Compound; Case; Theory; Remark; Result
a CuInP2S6-type monolayer of CuInP2S6; relaxed from a polar start, dipole pointing up; DFT (r2SCAN); "not checked against measurements; another form is lower than the polar one"; computed VBM–CBM gap 2.1 eV
5-layer stack of MoS2 in AbA CaC BcB CaC AcA stacking; stacking listed bottom to top, anions in uppercase; DFT (LDA); not checked against measurements; computed VBM–CBM gap 0.8 eV
Zn-doped rocksalt Al0.67Sc0.33N with 18.8% cation substitution and charge-compensating vacancies on 6.25% of the nitrogen sites; relaxed lattice parameters and positions (zero stress), one Al23Sc16Zn9N45 SQS, no configurational averaging; DFT (LDA); the same calculation in HSE06 missed its lab check; computed VBM–CBM gap (counting any defect levels) 0.9 eV
P42/nmc ZrO2 containing 1.56% uncompensated V_O per O site; Zr32O63 supercell in its lowest-energy orientation, clamped to the -2% biaxially strained (111) plane of the polar phase; DFT-PBEsol; not checked against measurements; computed VBM–CBM gap (counting any defect levels) 1.1 eV